Computed values

Cu₂In (Cmcm, No. 63), (001) surface plane, film thickness 8.5 Å by r2SCAN+D4 -> surface energy per unit area 1.22 J/m2